LiSr6Ru2O12 (C2/m)
functional: HSE
calculated band gap: 0.15 eV

Cl8MnPb3 (#21)
functional: r2SCAN+U+rVV10
calculated band gap: 3.12 eV

La2EuS4 (I-42d)
functional: HSE
calculated band gap: 1.78 eV

BiP2Y3 (#164)
functional: HSE
calculated band gap: 0.00 eV